{"formula": "MgTaTi", "sg": "P4/nmm", "case": "Mo substitutional on Ta (Mo_Ta), substituted fraction x = 1/8", "xc": "DFT (r2SCAN)", "substitutional energy [eV]": -0.4}
{"formula": "Rh4Sc2SnZn", "sg": "R-3m", "case": "Li substitutional on Zn (Li_Zn), substituted fraction x = 1/4", "xc": "hybrid DFT (HSE06)", "remark": "doubtful: it includes the strain energy of another functional's geometry", "substitutional energy [eV]": 0.8}
{"formula": "CGa2Mo2", "sg": "P6_3/mmc", "case": "Al substitutional on Ga (Al_Ga), substituted fraction x = 1/16", "xc": "hybrid DFT (HSE06)", "substitutional energy [eV]": 0.0}
{"formula": "CGaNb2 MAX phase", "case": "N substitutional on C (N_C), substituted fraction x = 1/8", "xc": "DFT (PBEsol)", "substitutional energy [eV]": -0.9}